Simulation summary

At the DD-PBE0 on HSE06 geometries level, Nb on Hf's site next to Zr on Hf's site in monoclinic HfO2 (space group P21/c) (charge -1, spin 1, about C1 symmetry) shows a net spin magnetization summed over all Hf sites of 0.08 electrons, a net spin magnetization summed over all Nb sites of 1.48 electrons, a net spin magnetization summed over all O sites of 0.42 electrons and a net spin magnetization summed over all Zr sites of 0.02 electrons.